Relaxed structures from a DFT study of these cases:
- an O vacancy with added NH near the interface of amorphous HfO2 on amorphous Al2O3
- an O vacancy near the interface of amorphous HfO2 on amorphous Al2O3

They can include metastable forms and reference structures, such as a clean host or a free molecule. Learned potentials proposed many of the starting structures, and made any amorphous part.

A periodic cell (Al52HHf40NO157), relaxed in r2SCAN:
251
Lattice="11 0 0 0 11 0 0 0 23.3476" pbc="T T T"
Al 3.316 7.165 0.008
O 0.764 4.519 0.151
Hf 0.062 6.557 0.237
Hf 1.2 9.496 0.339
Hf 4.71 2.313 0.434
O 2.43 0.167 0.543
O 9.682 3.089 0.515
O 3.766 5.459 0.528
O 7.126 7.261 0.647
Hf 8.182 1.847 0.803
Hf 4.529 9.995 0.96
Hf 8.084 8.949 1.087
O 1.759 7.599 1.164
O 10.073 8.237 1.156
O 4.433 7.836 1.316
O 8.607 10.983 1.475
O 7.497 4.981 1.591
O 0.994 1.935 1.681
Hf 5.375 5.834 1.833
O 6.326 9.83 1.801
O 5.085 3.773 1.944
O 4.418 1.175 2.012
O 10.208 5.659 2.028
Hf 0.083 3.772 2.142
O 0.922 9.824 2.369
O 7.077 1.772 2.612
O 3.477 9.945 2.662
Hf 2.358 0.721 2.754
O 1.665 4.402 3.025
Hf 2.911 8.009 3.051
Hf 10.692 8.287 3.151
O 8.451 9.024 3.171
Hf 8.444 5.261 3.332
O 3.93 6.298 3.321
Hf 7.386 10.896 3.362
O 9.553 3.482 3.533
O 6.608 6.463 3.5
Hf 5.278 2.638 3.642
O 1.218 7.134 3.69
O 3.461 1.845 4.124
O 9.432 6.953 4.2
O 7.084 3.968 4.335
O 1.247 0.849 4.431
O 8.972 0.549 4.477
O 4.49 4.239 4.575
Hf 2.579 5.189 4.581
Hf 7.473 7.935 4.732
O 6.384 9.749 4.747
Hf 8.39 2.5 5.033
O 3.199 8.498 4.958
O 10.783 9.131 4.977
O 6.449 1.546 5.111
Hf 10.765 0.089 5.474
O 1.877 3.538 5.556
Hf 5.705 5.561 5.578
O 7.749 6.035 5.748
O 5.753 7.579 5.849
O 4.146 0.236 6.028
Hf 4.622 9.27 6.012
Hf 2.617 1.644 6.08
O 10.035 5.1 6.145
O 1.312 6.071 6.055
Hf 10.486 7.182 6.13
O 10.279 2.079 6.174
O 8.596 8.562 6.256
O 3.807 5.825 6.478
O 1.411 0.024 6.823
O 4.306 2.78 6.893
O 8.096 3.175 6.892
Hf 0.629 4.151 7.011
Hf 5.639 1.214 7.113
O 7.731 0.812 7.436
O 0.871 8.198 7.356
O 9.901 10.616 7.413
O 6.261 5.014 7.47
Hf 8.37 5.103 7.481
Hf 7.915 9.829 7.577
Hf 2.554 6.954 7.653
O 5.868 10.121 7.661
O 1.578 2.453 7.83
O 3.673 8.713 7.829
O 9.547 6.859 7.933
Hf 9.405 1.788 8.062
O 10.029 3.842 8.42
O 1.466 5.361 8.42
Hf 0.673 9.959 8.363
Hf 4.823 4.033 8.493
O 3.82 0.797 8.604
O 5.95 2.328 8.806
O 4.088 5.934 9.246
O 0.002 0.822 9.362
O 8.39 9.263 9.373
Hf 4.282 9.971 9.402
Hf 2.22 1.68 9.602
O 3.202 3.537 9.646
O 8.15 5.486 9.628
O 2.134 10.354 9.754
O 2.237 7.339 9.949
Hf 9.479 7.405 9.889
O 8.846 2.164 9.969
O 5.769 8.492 9.96
O 10.996 8.717 9.95
Hf 2.216 5.245 10.289
O 5.872 0.008 10.384
Hf 9.722 3.974 10.511
O 5.731 4.069 10.478
O 0.863 3.75 10.56
Hf 5.643 1.984 10.818
Hf 4.5 7.176 10.834
Al 6.982 5.146 11.012
O 10.496 6.013 10.984
Hf 7.211 9.61 11.063
O 3.768 1.571 11.217
O 3.658 9.001 11.24
Hf 10.221 0.773 11.291
Hf 1.555 8.894 11.393
O 8.374 7.865 11.488
O 1.339 1.412 11.58
O 8.291 0.215 11.77
O 6.196 6.514 11.838
N 8.266 4.332 12.006
O 3.224 5.963 11.991
O 10.226 2.634 12.058
H 7.842 3.414 12.136
O 0.014 10.092 12.133
Al 0.925 3.132 12.238
O 6.523 2.014 12.644
Al 2.804 1.201 12.706
Al 10.723 6.236 12.769
O 1.104 7.416 12.801
Al 7.449 7.279 12.973
O 6.79 9.07 12.972
O 0.641 4.736 13.083
O 2.156 10.454 13.225
Al 8.15 1.257 13.351
O 2.281 2.889 13.373
O 4.301 0.618 13.597
O 9.047 6.349 13.554
Al 2.756 6.587 13.631
O 9.857 0.707 13.685
Al 0.373 10.668 13.901
Al 8.278 4.527 13.972
O 6.584 4.59 14.015
O 3.541 8.194 13.981
Al 5.659 1.554 14.16
O 8.656 2.773 14.273
Al 3.616 10.021 14.261
O 7.022 0.433 14.528
O 4.326 5.854 14.496
Al 1.52 4.091 14.686
O 6.73 7.332 14.728
Al 6.827 9.653 14.662
O 0.883 1.204 14.9
Al 10.23 2.11 14.924
Al 4.876 7.505 15.021
Al 5.341 4.565 15.129
O 1.917 5.847 15.065
O 10.853 9.624 15.221
O 5.17 9.485 15.311
O 5.182 2.713 15.432
O 10.848 3.793 15.362
O 8.242 9.154 15.602
O 8.46 5.211 15.832
O 3.129 10.865 15.767
Al 8.221 7.262 15.868
Al 2.218 1.375 16.035
O 2.422 3.222 15.994
O 9.997 7.07 16.213
O 9.663 1.194 16.327
Al 10.262 5.178 16.45
Al 9.317 10.395 16.359
Al 0.064 8.441 16.51
O 4.264 7.312 16.682
Al 2.315 6.265 16.807
O 5.813 4.868 16.897
Al 4.341 10.309 17.015
Al 5.518 2.36 17.194
O 1.631 7.919 17.158
Al 7.594 4.67 17.308
O 0.764 5.493 17.35
O 7.259 2.845 17.361
O 5.364 0.676 17.491
O 7.338 7.164 17.458
Al 8.528 1.649 17.563
O 10.347 9.681 17.638
O 8.012 10.974 17.598
O 2.521 1.562 17.746
Al 2.553 3.402 17.786
Al 5.594 7.599 17.798
O 3.201 5.174 17.93
O 9.65 4.381 17.976
O 5.479 9.303 18.018
O 2.94 10.081 18.189
O 4.42 3.152 18.444
Al 4.912 4.969 18.475
Al 6.781 10.32 18.646
Al 2.117 8.661 18.686
O 1.198 3.53 18.966
Al 0.188 5.018 19.015
O 7.628 5.138 19.048
O 9.143 2.053 19.136
Al 2.694 0.513 19.247
O 5.325 6.582 19.18
Al 7.985 7.013 19.249
Al 10.695 10.376 19.232
O 0.861 0.638 19.541
O 9.694 6.961 19.521
O 7.582 8.906 19.474
Al 8.834 3.856 19.576
O 0.695 9.002 19.69
O 3.067 7.92 19.939
O 1.102 6.26 19.962
O 6.705 0.448 20.107
Al 1.009 2.297 20.211
O 2.76 1.979 20.314
O 5.367 4.446 20.287
Al 3.983 3.209 20.392
O 9.459 10.782 20.396
Al 8.273 1.287 20.53
Al 10.998 7.572 20.456
O 3.8 10.644 20.526
O 10.281 4.236 20.554
Al 2.685 6.312 20.765
O 7.852 3.06 20.86
Al 5.734 6.112 20.986
O 7.265 7.013 20.997
O 2.988 4.537 21.119
Al 3.99 8.893 21.138
Al 7.247 8.759 21.19
Al 5.291 0.324 21.264
O 5.078 2.261 21.435
Al 6.399 3.512 21.643
O 5.663 9.392 21.584
O 4.329 6.98 21.719
O 0.488 2.414 21.92
Al 9.553 10.635 22.139
O 0.084 8.102 22.175
O 8.492 1.024 22.311
Al 10.386 3.877 22.349
O 6.403 5.122 22.422
O 1.947 6.354 22.42
O 8.394 9.317 22.436
O 9.454 5.554 22.729
O 3.115 8.977 22.774
Al 2.517 4.573 22.896
O 0.087 10.961 22.903
O 5.183 0.419 23.044
O 2.835 2.812 23.238
Al 1.361 1.557 23.288
O 6.643 2.747 23.3
Al 7.79 5.745 23.334

A periodic cell (Al52HHf40NO157), relaxed in r2SCAN:
251
Lattice="11 0 0 0 11 0 0 0 23.3476" pbc="T T T"
Al 3.317 7.166 0.02
O 0.763 4.521 0.15
Hf 0.057 6.56 0.249
Hf 1.202 9.511 0.337
Hf 4.703 2.299 0.443
O 2.427 0.177 0.527
O 9.679 3.084 0.511
O 3.765 5.458 0.53
O 7.12 7.256 0.632
Hf 8.178 1.847 0.806
Hf 4.522 9.995 0.97
O 10.053 8.232 1.148
Hf 8.068 8.945 1.083
O 1.748 7.615 1.171
O 4.431 7.832 1.326
O 8.602 10.984 1.465
O 7.49 4.972 1.592
O 0.999 1.946 1.679
Hf 5.371 5.825 1.847
O 6.321 9.829 1.797
O 4.415 1.15 2.009
O 5.072 3.761 1.957
O 10.198 5.648 2.016
Hf 0.08 3.777 2.152
O 0.877 9.877 2.344
O 7.069 1.768 2.615
O 3.435 9.937 2.647
Hf 2.356 0.73 2.753
O 1.653 4.418 3.045
Hf 2.901 7.999 3.07
Hf 10.666 8.348 3.14
O 8.449 9.039 3.163
Hf 8.441 5.266 3.339
O 3.912 6.282 3.318
Hf 7.39 10.895 3.366
O 9.551 3.481 3.53
O 6.6 6.463 3.488
Hf 5.298 2.633 3.662
O 1.179 7.193 3.705
O 3.488 1.831 4.135
O 9.427 6.97 4.175
O 7.092 3.966 4.339
O 1.269 0.86 4.441
O 8.971 0.553 4.481
O 4.517 4.23 4.608
Hf 2.619 5.159 4.6
Hf 7.465 7.936 4.727
O 6.349 9.748 4.707
Hf 8.395 2.505 5.047
O 3.221 8.525 4.957
O 10.778 9.16 4.974
O 6.458 1.554 5.149
Hf 10.774 0.11 5.48
O 1.915 3.515 5.562
Hf 5.724 5.552 5.638
O 7.758 6.045 5.731
O 5.765 7.583 5.866
O 1.348 6.058 6.043
Hf 4.649 9.285 6.016
O 4.186 0.266 6.077
Hf 2.636 1.63 6.096
O 10.073 5.095 6.106
Hf 10.552 7.191 6.07
O 10.29 2.081 6.167
O 8.575 8.623 6.209
O 3.825 5.858 6.472
O 1.426 0.022 6.825
O 8.11 3.18 6.9
O 4.354 2.822 6.994
Hf 0.655 4.144 7.005
Hf 5.659 1.245 7.187
O 0.937 8.213 7.309
O 9.913 10.625 7.408
O 7.738 0.829 7.5
O 6.292 5.015 7.518
Hf 8.441 5.118 7.462
Hf 7.931 9.841 7.58
Hf 2.572 6.958 7.654
O 5.89 10.121 7.678
O 1.601 2.435 7.824
O 9.606 6.949 7.835
O 3.709 8.702 7.837
Hf 9.44 1.798 8.073
O 10.088 3.807 8.386
O 1.488 5.359 8.41
Hf 0.66 9.937 8.358
Hf 4.888 4.038 8.615
O 3.871 0.797 8.651
O 6.011 2.371 8.933
O 4.124 5.905 9.293
O 0.009 0.821 9.362
O 8.4 9.253 9.372
Hf 4.282 9.941 9.415
O 8.415 5.495 9.505
Hf 2.212 1.659 9.604
O 3.183 3.514 9.655
O 2.131 10.346 9.74
O 2.261 7.324 9.943
Hf 9.433 7.342 9.85
O 0.005 8.681 9.915
O 8.89 2.189 9.982
O 5.787 8.458 10.009
Hf 2.209 5.232 10.286
O 5.86 10.953 10.407
Hf 9.644 4.081 10.473
O 0.81 3.79 10.56
O 5.548 3.987 10.824
Hf 5.594 1.902 10.882
Hf 4.511 7.164 10.863
O 10.522 6.055 11.007
Hf 7.244 9.606 11.061
O 3.715 1.493 11.238
O 3.64 8.986 11.247
Hf 10.194 0.844 11.281
Hf 1.521 8.894 11.361
O 8.351 7.853 11.471
O 1.293 1.44 11.579
O 8.251 0.267 11.771
N 8.225 4.353 12.041
O 3.204 5.944 12.011
O 10.187 2.674 12.114
H 8.095 3.342 12.085
Al 6.429 4.785 12.09
O 6.099 6.525 12.054
O 10.974 10.113 12.101
Al 0.88 3.171 12.229
Al 2.739 1.199 12.723
O 6.467 2.024 12.712
Al 10.718 6.264 12.774
O 1.098 7.442 12.825
Al 7.476 7.338 12.972
O 6.843 9.1 12.999
O 0.63 4.769 13.105
O 2.118 10.442 13.216
Al 8.11 1.246 13.374
O 2.247 2.906 13.363
O 4.242 0.623 13.639
O 9.033 6.364 13.569
Al 2.709 6.597 13.625
O 9.806 0.692 13.714
O 6.521 4.563 13.89
Al 0.33 10.65 13.876
Al 8.326 4.519 14.003
O 3.52 8.18 13.996
Al 5.614 1.516 14.21
O 8.598 2.762 14.321
Al 3.566 10.005 14.262
O 4.333 5.837 14.498
O 6.995 0.429 14.567
Al 1.504 4.086 14.678
O 6.723 7.315 14.742
Al 6.813 9.656 14.688
O 0.864 1.193 14.875
Al 10.209 2.096 14.917
Al 4.864 7.503 15.02
O 1.917 5.838 15.077
Al 5.327 4.57 15.16
O 10.827 9.612 15.217
O 10.815 3.793 15.345
O 5.149 9.478 15.307
O 5.198 2.75 15.429
O 8.226 9.151 15.626
O 8.405 5.184 15.795
O 3.074 10.819 15.778
Al 8.201 7.272 15.874
Al 2.183 1.346 16.035
O 2.391 3.2 15.99
O 9.973 7.049 16.21
O 9.67 1.194 16.344
Al 10.243 5.167 16.438
Al 9.317 10.397 16.358
Al 0.046 8.428 16.508
O 4.272 7.313 16.686
Al 2.283 6.251 16.814
O 5.83 4.873 16.89
Al 4.328 10.289 17.007
Al 5.509 2.361 17.198
O 1.614 7.908 17.159
Al 7.618 4.658 17.337
O 5.322 0.683 17.415
O 7.246 2.838 17.378
O 0.728 5.486 17.356
O 7.346 7.142 17.472
Al 8.525 1.649 17.57
O 10.337 9.67 17.638
O 8.008 10.974 17.6
O 2.491 1.547 17.744
Al 2.528 3.385 17.784
Al 5.598 7.595 17.803
O 9.579 4.374 17.939
O 3.188 5.16 17.911
O 5.5 9.306 18.018
O 2.942 10.066 18.199
O 4.408 3.149 18.432
Al 4.898 4.965 18.47
Al 2.107 8.65 18.689
Al 6.821 10.28 18.666
O 1.16 3.53 18.954
Al 0.158 5.038 19.031
O 9.144 2.049 19.142
O 7.61 5.128 19.076
Al 2.685 0.504 19.249
O 5.313 6.574 19.177
Al 10.686 10.367 19.235
Al 8 6.987 19.26
O 0.852 0.626 19.547
O 9.719 6.897 19.504
O 7.624 8.881 19.48
Al 8.815 3.841 19.589
O 0.679 8.987 19.685
O 3.062 7.919 19.944
O 1.113 6.254 19.965
O 6.701 0.437 20.092
Al 0.993 2.294 20.202
O 2.746 1.986 20.296
O 5.352 4.439 20.283
Al 3.972 3.208 20.398
O 9.449 10.775 20.396
Al 8.266 1.278 20.532
O 10.261 4.239 20.548
Al 10.999 7.556 20.461
O 3.787 10.647 20.532
Al 2.69 6.313 20.779
O 7.833 3.042 20.858
Al 5.731 6.102 20.985
O 7.266 7.002 20.993
O 2.98 4.536 21.123
Al 3.986 8.893 21.14
Al 7.251 8.744 21.194
Al 5.286 0.318 21.259
O 5.069 2.249 21.427
Al 6.386 3.5 21.646
O 5.665 9.387 21.55
O 4.33 6.975 21.719
O 0.483 2.422 21.913
Al 9.546 10.633 22.143
O 0.071 8.095 22.171
O 8.482 1.021 22.31
Al 10.383 3.882 22.353
O 6.406 5.112 22.412
O 1.947 6.36 22.429
O 8.388 9.315 22.434
O 9.451 5.551 22.724
O 3.122 8.976 22.778
Al 2.514 4.575 22.902
O 0.084 10.964 22.889
O 5.181 0.406 23.038
O 2.835 2.813 23.234
Al 1.357 1.566 23.285
O 6.631 2.739 23.302
Al 7.787 5.734 23.339

A periodic cell (Al52HHf40NO157), relaxed in r2SCAN:
251
Lattice="11 0 0 0 11 0 0 0 23.3476" pbc="T T T"
Al 3.325 7.164 0.018
O 0.76 4.52 0.155
Hf 0.061 6.56 0.254
Hf 1.2 9.507 0.339
O 2.422 0.175 0.534
Hf 4.697 2.304 0.452
O 9.671 3.09 0.512
O 3.77 5.454 0.532
O 7.123 7.256 0.646
Hf 8.17 1.854 0.807
Hf 4.519 9.994 0.97
Hf 8.069 8.946 1.072
O 1.753 7.615 1.172
O 10.054 8.235 1.152
O 4.431 7.829 1.332
O 8.598 10.991 1.47
O 7.485 4.97 1.591
O 0.989 1.942 1.683
O 6.32 9.829 1.793
Hf 5.365 5.828 1.859
O 4.404 1.159 2.02
O 5.067 3.766 1.971
O 10.194 5.65 2.023
Hf 0.073 3.775 2.156
O 0.88 9.866 2.352
O 7.06 1.768 2.627
O 3.437 9.939 2.649
Hf 2.346 0.727 2.76
O 1.645 4.412 3.053
Hf 2.894 8.002 3.068
Hf 10.66 8.339 3.149
O 8.442 9.033 3.162
Hf 8.434 5.264 3.332
O 3.905 6.286 3.33
Hf 7.39 10.892 3.357
O 9.543 3.481 3.535
O 6.599 6.463 3.498
Hf 5.28 2.637 3.676
O 1.178 7.183 3.699
O 3.467 1.839 4.144
O 9.412 6.963 4.19
O 7.089 3.98 4.35
O 1.248 0.867 4.446
O 8.949 0.563 4.499
O 4.501 4.234 4.626
Hf 2.593 5.171 4.611
Hf 7.45 7.938 4.734
O 6.349 9.762 4.718
O 3.196 8.544 4.954
O 10.764 9.165 4.975
Hf 8.376 2.517 5.063
O 6.433 1.586 5.181
Hf 10.755 0.114 5.485
O 1.89 3.527 5.58
Hf 5.701 5.563 5.656
O 7.728 6.067 5.78
O 5.737 7.597 5.858
O 1.306 6.067 6.048
Hf 4.624 9.298 6.014
O 4.163 0.281 6.084
Hf 2.61 1.641 6.106
O 10.034 5.091 6.136
Hf 10.497 7.189 6.092
O 10.268 2.092 6.192
O 8.572 8.619 6.217
O 3.793 5.881 6.473
O 1.401 0.033 6.836
O 8.087 3.185 6.923
O 4.317 2.832 7.018
Hf 0.619 4.144 7.022
Hf 5.633 1.257 7.201
O 0.888 8.221 7.32
O 9.887 10.639 7.41
O 7.71 0.841 7.531
O 6.251 5.012 7.538
Hf 8.402 5.115 7.5
Hf 7.905 9.853 7.572
Hf 2.529 6.97 7.65
O 5.863 10.128 7.679
O 1.576 2.44 7.847
O 3.671 8.714 7.828
O 9.566 6.933 7.865
Hf 9.413 1.813 8.095
O 10.064 3.811 8.432
O 1.463 5.364 8.413
Hf 0.622 9.948 8.366
Hf 4.849 4.04 8.637
O 3.84 0.8 8.658
O 5.974 2.378 8.954
O 4.101 5.907 9.318
O 10.968 0.833 9.384
O 8.378 9.279 9.363
Hf 4.249 9.937 9.411
Hf 2.196 1.653 9.614
O 8.374 5.473 9.552
O 3.137 3.525 9.691
O 2.1 10.36 9.749
O 2.221 7.335 9.938
Hf 9.406 7.358 9.863
O 10.969 8.703 9.921
O 8.834 2.211 10.015
O 5.744 8.456 9.995
Hf 2.174 5.252 10.296
O 5.82 10.959 10.404
Hf 9.572 4.056 10.538
O 0.719 3.884 10.617
Hf 5.578 1.905 10.907
O 5.56 3.987 10.859
Hf 4.488 7.165 10.884
Hf 7.202 9.616 11.037
O 10.435 6.145 11.108
O 3.615 8.991 11.245
Hf 10.179 0.851 11.31
O 3.687 1.514 11.252
O 8.209 7.818 11.405
Hf 1.504 8.902 11.361
O 1.251 1.502 11.596
O 8.244 0.247 11.767
H 8.448 5.623 11.955
O 3.153 5.954 12.018
O 6.022 6.523 12.119
O 10.97 10.12 12.1
O 10.112 2.702 12.152
N 8.254 4.658 12.203
Al 6.38 4.778 12.165
Al 0.804 3.241 12.272
Al 2.701 1.244 12.738
O 6.476 2.017 12.72
Al 10.669 6.395 12.875
O 1.107 7.495 12.863
Al 7.414 7.417 12.984
O 6.797 9.149 12.987
O 0.529 4.837 13.177
O 2.114 10.457 13.21
Al 8.095 1.206 13.363
O 2.197 2.971 13.368
O 4.215 0.664 13.642
Al 2.674 6.614 13.633
O 9.817 0.676 13.704
O 9.043 6.836 13.717
O 6.411 4.426 13.935
Al 0.336 10.63 13.884
O 3.515 8.185 13.99
Al 8.19 4.329 14.087
Al 5.611 1.515 14.223
Al 3.563 10.022 14.259
O 8.565 2.66 14.37
O 4.295 5.809 14.497
O 6.976 0.412 14.573
Al 1.477 4.114 14.705
O 6.664 7.342 14.728
Al 6.794 9.64 14.703
O 0.884 1.185 14.867
Al 10.223 2.056 14.93
Al 4.836 7.48 15.007
O 1.899 5.861 15.1
Al 5.222 4.517 15.211
O 10.845 9.597 15.231
O 5.124 9.495 15.307
O 10.811 3.745 15.379
O 5.16 2.685 15.499
O 8.23 9.142 15.611
O 8.418 5.152 15.715
Al 8.304 7.236 15.669
O 3.089 10.839 15.786
Al 2.197 1.361 16.037
O 2.398 3.221 15.995
O 10.021 7.01 16.232
O 9.7 1.169 16.361
Al 10.272 5.152 16.442
Al 9.305 10.377 16.376
Al 0.055 8.413 16.525
O 4.258 7.278 16.673
Al 2.31 6.256 16.835
O 5.804 4.878 16.893
Al 4.333 10.266 17.005
O 1.621 7.9 17.185
Al 5.533 2.324 17.257
Al 7.607 4.774 17.33
O 7.257 2.872 17.379
O 0.759 5.452 17.367
O 7.405 7.024 17.384
O 5.362 0.632 17.53
Al 8.534 1.668 17.558
O 8.002 10.993 17.588
O 2.507 1.556 17.747
Al 5.65 7.539 17.736
O 10.327 9.647 17.651
Al 2.519 3.394 17.797
O 9.557 4.421 17.933
O 3.197 5.153 17.946
O 5.516 9.248 17.949
O 2.953 10.063 18.201
O 4.42 3.136 18.456
Al 4.909 4.954 18.495
Al 6.759 10.319 18.611
Al 2.117 8.652 18.704
O 1.147 3.52 18.966
Al 0.155 5.037 19.042
O 9.149 2.057 19.136
O 7.594 5.135 19.103
Al 2.692 0.503 19.249
O 5.349 6.578 19.155
Al 8.006 7.002 19.235
Al 10.685 10.36 19.236
O 7.593 8.889 19.421
O 0.855 0.621 19.537
O 9.721 6.919 19.507
Al 8.794 3.846 19.579
O 0.69 8.992 19.699
O 1.109 6.251 19.978
O 3.069 7.909 19.95
O 6.701 0.427 20.098
Al 0.988 2.28 20.206
O 2.741 1.978 20.305
O 5.333 4.452 20.298
Al 3.964 3.205 20.408
O 9.448 10.776 20.396
Al 8.263 1.276 20.522
O 10.24 4.245 20.546
Al 0.002 7.561 20.469
O 3.792 10.642 20.531
O 7.814 3.033 20.844
Al 2.692 6.306 20.783
Al 5.756 6.118 20.973
O 7.28 7.032 20.984
O 2.966 4.527 21.13
Al 3.996 8.886 21.142
Al 7.258 8.776 21.15
Al 5.287 0.318 21.265
O 5.066 2.252 21.434
Al 6.382 3.506 21.647
O 5.67 9.392 21.555
O 4.342 6.972 21.718
O 0.475 2.422 21.914
Al 9.545 10.643 22.144
O 0.08 8.098 22.18
O 8.483 1.031 22.309
Al 10.377 3.886 22.35
O 6.429 5.122 22.396
O 1.952 6.359 22.435
O 8.385 9.323 22.423
O 9.456 5.558 22.73
O 3.129 8.974 22.781
Al 2.511 4.573 22.908
O 0.083 10.966 22.894
O 5.177 0.412 23.046
O 2.829 2.81 23.243
Al 1.349 1.563 23.288
O 6.624 2.75 23.307
Al 7.792 5.741 23.341
